DFT results

Formula  Symmetry  System  Functional  Result  experiment
YF3  R-3c  -  r2SCAN+rVV10  heat of formation -4.4 eV per atom  YF3 (orthorhombic, Pnma): formation enthalpy -410.7 kcal/mol (298 K)
NH4InBr2  P-4m2  -  r2SCAN+rVV10  density 3.92 g cm⁻³; E_compound − E_competing phases 14 meV/atom; cohesive energy 3.09 eV per atom  -
CaRbHF2  P4/mmm  -  r2SCAN+rVV10  magnetic moment 0.0 μB per atom  -
KTaTe2  R3m  -  r2SCAN+rVV10  heat of formation -0.7 eV per atom  -
Cu3Sr2O5  Immm  -  vdW-DF-cx  density 5.33 g cm⁻³; E_compound − E_competing phases 67 meV/atom; density of states at the Fermi energy 0.31 per eV per atom  -
MoYB2  Pnma  -  r2SCAN  density 6.49 g cm⁻³; E_compound − E_competing phases 68 meV/atom; cohesive energy 6.01 eV per atom; density of states at the Fermi energy 0.47 per eV per atom  -
Y2WO6  P212121  -  the Bethe-Salpeter equation (on r2SCAN's bands)  total oscillator strength density of the lowest-lying bright exciton 0.14 per nm³; exciton singlet–triplet splitting 348.3 meV; oscillator strength of the first bright exciton along its strongest polarization direction 0.4 per nm³; Bethe-Salpeter binding energy E_b of the first singlet exciton 1.357 eV; energy separation from S_1 to the first bright excitonic state 358 meV; splitting between the lowest singlet and the first non-dark singlet 10 meV  -
TiPb3O6  P4bm  -  r2SCAN  total (electronic + ionic) dielectric constant 44  -
AgLa2SeBr5  Pm  -  DD-r2SCANH with spin-orbit coupling  calculated band gap 4.2 eV  -
PtI2  P21/c  -  r2SCAN+D4  heat of formation -0.1 eV per atom  PtI2 (phase not stated): formation enthalpy -17 kJ/mol (298.15 K)
cubic Rb2GeF6  -  -  r2SCAN  total (electronic + ionic) dielectric constant 5  -
Cd2CaAs2  P-3m1  -  r2SCAN+rVV10  m*_DOS,e 0.10 m_e; minimum directional electron effective mass 0.08 m_e; m*_e along the heaviest axis 0.21 m_e; vertical energy gap from the conduction band edge to the next band up 0.37 eV; hole DOS mass 0.72 m_e; m_h* along the lightest direction 0.32 m_e  -
PbMgSe2  R-3m  -  rev-vdW-DF2  V/N 25 Å3/atom  -
LiYbGa4  P-6m2  -  r2SCAN  heat of formation -0.5 eV per atom  -
GaSrNaH6  P-31c  -  r2SCAN+rVV10  magnetic moment 0.0 μB per atom  -
Zn3Pd2Ca  P6/mmm  -  r2SCAN  magnetic moment 0.0 μB per atom  -
MgY2Ge2  P4/mbm  -  r2SCAN, for the best-conducting or the mean polarisation  energy of the lowest-lying plasmon mode for the most conducting or the mean polarization 14.90 eV  -
Na3SbO4  P2/c  -  r2SCAN  density 4.36 g cm⁻³; E_compound − E_competing phases -95 meV/atom; cohesive energy 3.97 eV per atom  -
ZnCuAgO4  Imma  -  r2SCAN  magnetic moment 0.0 μB per atom  -
In2Cd7Te10  C2  -  r2SCAN+rVV10  density 5.75 g cm⁻³; E_compound − E_competing phases 7 meV/atom; cohesive energy 2.58 eV per atom  -
Sb2SiO5  C2/c  -  r2SCAN+rVV10  lowest zone-centre optical mode frequency 64 cm⁻¹; maximum zone-center phonon frequency with LO-TO splitting 1095 cm⁻¹; smallest eigenvalue of the total (electronic + ionic) static dielectric tensor 12.15  -
Zn2CaAsP  P3m1  -  a fit to the RPA's screening (on r2SCAN's bands)  inverse screening radius 1.26 Å⁻¹  -
Sn2BiTe2  R3m  compare: mixture  PBEsol  volume calculated with the PBEsol functional 30.66 Å3/atom; PBEsol formation enthalpy ΔH_f at 0 K -0.093 eV per atom  -
Cs2NaAsBr6  Fm-3m  -  a fit to the RPA's screening (on r2SCAN's bands)  inverse screening radius 1.16 Å⁻¹  -
TlInB2O6  R-3  temperature: 300, carriers: electrons, doping: 19  AMSET in r2SCAN with spin-orbit coupling  μ_n at 300 K from AMSET 34 cm² V⁻¹ s⁻¹; S (AMSET, n_e = 10¹⁹ cm⁻³, T = 300 K) -181 μV K⁻¹; peak n-type thermoelectric power factor S²σ at 300 K from AMSET 3.5 μW/(cm K²)  -
Li2MgGeO4  C2/m  -  r2SCAN, of the electrons alone, at long wavelengths  refractive index n 1.826; double refraction 0.053  -
Pd3Ca2Sb  R-3m  -  PBEsol  resistivity of a square wire of width 8 nm at 300 K 18.3 μΩ-cm  -
lithium niobite (NbLiO2)  -  temperature: 300, grain: 20  Boltzmann equation in PET-MAD, on a structure that the potential relaxed and DFT didn't  relative coherence contribution to the lattice thermal conductivity at 300 K (BTE, machine-learned potential) 1 %; MLIP-BTE ratio of four-phonon to total scattering for heat-conducting modes at T = 300 K 12 %; phonon MFP at 50% of cumulative κ_L at 300 K from the Boltzmann transport equation with an MLIP 15.0 nm; mean LTC in 20 nm grains at 300 K from Boltzmann transport calculations using a machine-learned force field 6.82 W m-1 K-1  -
Zn2Mg2KP3  R-3m  -  r2SCAN  density 2.99 g cm⁻³; cohesive energy 2.75 eV per atom  -
Na2SbO5P  P4/nmm  -  r2SCAN  calculated band gap 4.1 eV  -
PdGeSe  Pca21  -  r2SCAN+rVV10  V/N 18 Å3/atom  -
NiSrNaGe  Cmcm  -  r2SCAN  V/N 29 Å3/atom  -